Calculated properties

hexagonal BN, -0.5% uniaxial strain along [11-20] / DFT-HSE06 / calculated band gap: 5.47 eV; vs measured: unstrained BN (hexagonal, P63/mmc): band gap = 6.4 eV (approximate)
Cu3Ni2Zn [P6/mmm, No. 191], on the lattice of MgNi2Cu3 / HSE12s / calculated band gap: 0.00 eV